formula  symmetry  case  theory  remark  result
La2Lu2N3F3  Pm  -1% biaxial strain in the (001) plane  r2SCAN  -  unit-cell parameter a 5.994 Å; lattice constant b 3.670 Å; c 7.102 Å; crystallographic density D_x 7.732 g/cc; average distance from each atom to its closest neighbor 2.292 Å; shortest La nearest-neighbour distance 2.288 Å
RuAl2  I4/mmm  P = 10 GPa  PBEsol  -  volumetric strain -4.886 %
K2CrF4  Fmmm  -  LDA  not the ground state  largest on-site spin moment 3.847 Bohr magnetons
TiSiO4  F-43m  -  LDA  -  V/N 20.1 Å^3/atom
HfZr2S3Se3  P3m1  -  PET-MAD-S 1.6+D3(BJ) (machine-learned potential)  -  ΔE_f -1.73 eV per atom
Ba2LaSbO6  R-3  -  MACE-MPA-0 (machine-learned potential)  -  V/N 16.6 Å^3/atom
CdMnTe2  R3m  -  LDA  not the ground state  V/N 31.5 Å^3/atom
ordered In0.5Ga0.5P  P3m1  (0001) biaxial strain, ε = -3%  PBEsol  -  softest optical mode frequency at q = 0 (negative if unstable) 42.37 cm^-1